crystal & space group & system & method & result \\
\hline
ordered Sc0.5Al0.5N & Pmc2_1 & (1 0 0) face & r²SCAN & surface energy 1.84 J/m² \\
Al2GeS & I-42d & - & r²SCAN & volume 21.9 Å³ per atom \\
ScTaGe & P4/nmm & - & r²SCAN & shear modulus 53 GPa; Young's modulus 139 GPa \\
Sc2CrGe2 & P4/mbm & no spin & r²SCAN & density 5.53 g/cm³; cohesive energy 4.33 eV/atom; states at Fermi level 0.789 per eV per atom \\
SrLu2S4 & Pnma & - & r²SCAN & shear modulus 39 GPa; Young's modulus 99 GPa \\
LaScTeO6 & P-31c & - & HSE06 & calculated least direct gap 5.45 eV \\
Ag2GeO3 & P212121 & - & Boltzmann equation in r2SCAN & share of the lattice thermal conductivity that is tunnelling between modes at 300 K by the Boltzmann equation in r2SCAN 27.77 %; ratio of the lattice thermal conductivity in r2SCAN at 300 K in the best direction to that in the worst 1.38; lattice thermal conductivity in r2SCAN at 300 K in the worst direction 1.15 W/(m K); mean width of the phonons, as a share of their frequency, in r2SCAN at 300 K 4.2 %; mean lattice thermal conductivity at 300 K by the Boltzmann equation in r2SCAN 1.38 W/(m K) \\
NdZrH4 & P4/mmm & - & r²SCAN & phonon-limited resistivity at 300 K along the best direction in r2SCAN 17.48 μΩ cm \\